First-principles data

| formula | space group | system | theory | result |
|---|---|---|---|---|
| orthorhombic magnesium iron gallium oxide (MgFeGaO4) | Imma, orthorhombic | - | r2SCAN+U | net magnetization 0.00 μB per atom |
| tetragonal platinum copper germanide (Pt5Cu4Ge) | P4/m, tetragonal | - | DFT-r2SCAN | net magnetization 0.00 μB per atom |
| gamma''-NbNi3 | I4/mmm, tetragonal | (111)-oriented surface, no spin | DFT-r2SCAN | surface energy 2.67 J/m2 |
| triclinic Cu24 O1 P8 S15 Se16 | P1, triclinic | - | r2SCANh | calculated bandgap 1.61 eV |